1. w-aluminium nitride, Oᵢ center, charge -1, spin 1/2, about Cs symmetry, nucleus: N with 4 Al at 1.84 to 1.96 Å, 2.41 Å from the atom with the most spin: r²SCAN on HSE06 geometries (remark: this charge is never the stable one; in a test radical the isotropic part was over 25% off the all-electron value) ¹⁴N isotropic hyperfine coupling constant 26.7 MHz, nitrogen-14 anisotropic hyperfine parameter (A∥ − a)/2 6.08 MHz
2. bilayer of α-In2Se3-type Ga2Se3 (fourfold side down) in AbBcA CbBaC stacking, sites lettered from the bottom, anions in capitals: rev-vdW-DF2 with spin-orbit coupling (remark: not checked against measurements; rough, as the gap is nearly or fully closed) valence band edge relative to the vacuum level above the top surface (at 0.29 of the distance from Γ to M) -6.161 eV, VBM weight on layer 1 from the bottom 0.00 %, VBM weight on layer 2 from the bottom 100 %, Γ-valley conduction band edge Ec relative to the vacuum level on the upper side -6.132 eV, proportion of the conduction-band-edge state localised in layer 1 from the bottom 88 %, proportion of the conduction-band-edge state localised in layer 2 from the bottom 12 %